First-principles data

Within r²SCAN, CrO₂Rb (R3̄m, No. 166) is found to have a ΔE_f of -2.02 eV atom⁻¹.

CuNaSe (P6₃/mmc, No. 194) was studied in r²SCAN, where its bulk modulus B equals 44 GPa.

Within r2SCAN+rVV10, Ca₃LuSb₃ (R3c, No. 161) is found to have a ΔE_f of -1.25 eV atom⁻¹.

Within PBE, AlB2-type B₂W (P6/mmm, No. 191) is found to have a magnetization M of 0.00 μB per atom.

NNaNi (P4₂/mmc, No. 131) was studied in r2SCAN+rVV10, where its volume equals 14.0 Å³/atom.

Within HSE06, hexagonal Ge₂Sb₂Te₅ is found to have a calculated bandgap energy of 0.53 eV. When it is measured, the optical gap is 0.5 eV (hexagonal).

Ba3MoO6 (R-3) was studied in HSE06, where its calculated bandgap energy equals 3.77 eV.

Within r²SCAN, HfO₆TaY (P1̄, No. 2) is found to have a volume of 11.9 Å³/atom.

alpha-As₂Cu₂O₇ was studied in r²SCAN, where its relative mass loss Δm/m_0 for the first O₂ release step equals 2.7 %.

Within r²SCAN, CuMnZn (I4mm, No. 107) is found to have a ΔE_f of -0.07 eV atom⁻¹.

LaN₂OV (Pc, No. 7) was studied in r2SCAN+D4, where its volume equals 12.0 Å³/atom.

Ba₂NSnSr (R3̄m, No. 166) was studied in r2SCAN+rVV10, where its ΔE_f equals -0.79 eV atom⁻¹.